Computed values

optPBE-vdW run on Nb2 Ta1 W3(110) (P4/mmm, #123), 4.5 Å film (remark: doubtful: it includes the strain energy of another functional's geometry) finished: specific surface energy = 2.85 J/m^2
DFT-PBEsol run on TbNiSb2 (P4/nmm), (100) surface, 8.6 Å film finished: specific surface energy = 1.05 J/m^2
DFT-r2SCAN run on MAX-phase V2GaC, bismuth atom occupying a gallium lattice site, 1 in 8 finished: unit-cell edge length a = 2.951 Å, cell parameter along the c axis = 12.79 Å, average nearest-neighbor distance at the 12-coordinate dopant site = 2.859 Å, volumetric strain based on volume per atom = 2.397 %
MN12-SX run on Ni2 Pd1 S4 (I41/amd, #141), neutral nickel-on-palladium antisite defect, 28-atom cell finished: density of states within about 0.4 eV of the Fermi energy = 0.319 states/eV per atom
PBEsol+DMFT run on ZrTiSi, (001) film, about 7 Å thick (on the ordered crystal's own axes), with Hf for the outermost Zr finished: maximum dynamically screened moment of a d shell in the paramagnetic state = 0.245 μ_B, maximum instantaneous local moment of a d shell = 1.640 μ_B, quasiparticle mass enhancement = 1.144
DFT-r2SCAN run on C3 Nb2 V1 W1 (R3m, #160), neutral niobium interstitial, 28-atom cell (remark: doubtful: a label or description may not fit the structure that was computed) finished: maximum displacement of a host atom from its unrelaxed position = 2.639 Å
DFT-PBEsol run on Mo2 Ta1 Ti1(110) (P4mm, #99), 11.1 Å film finished: density of states within about 0.2 eV of the Fermi energy = 1.011 states/eV per atom
rev-vdW-DF2 run on Ni1 Si1 (Pmmn, #59) finished: density of states within about 0.4 eV of the Fermi energy = 0.285 states/eV per atom
DFT-PBEsol run on O6 Sc3 V1 (R-3, #148), zirconium atom occupying a scandium lattice site, 16.7% Zr finished: density of states within about 0.4 eV of the Fermi energy = 0.337 states/eV per atom, spin polarisation near the Fermi level = 99.65 %, net spin magnetic moment per cell = 5 μ_B, maximum local spin moment = 1.894 μ_B
DFT-PBEsol run on Bi2Pd (Pa-3), neutral Bi vacancy, 24-atom cell, Bi-rich finished: defect formation energy = 1.73 eV
DFT-PBEsol run on Ru4BeSn7 (Cm), close pair (remark: doubtful) finished: energy of the pair relative to the two isolated defects = -0.297 eV
DFT-r2SCAN run on Nb6 Pd1 Pt3 Ta6 (R3, #146) finished: ΔE_f = -0.39 eV per atom